Computed values

With r²SCAN+rVV10, we obtain for BeMg3B16 (#6) a density of 2.38 g/cm³, an E_hull (compound itself excluded from the hull) of 79 meV atom⁻¹ and an energy of cohesion of 5.59 eV/atom.

Calculations on Mg2HfTi2CN4 (R3m) with DFT (r2SCAN) yield a density of 6.23 g/cm³, an E_hull (compound itself excluded from the hull) of 75 meV atom⁻¹, an energy of cohesion of 6.02 eV/atom and a density of states at the Fermi energy of 0.06 per eV per atom.

With r²SCAN+rVV10, we obtain for Zn2SF2 (#137) a V/N of 14.2 Å³/atom.

With hybrid DFT (HSE06), we obtain for GaBeSiBN4 (#82) a calculated VBM–CBM gap of 4.77 eV.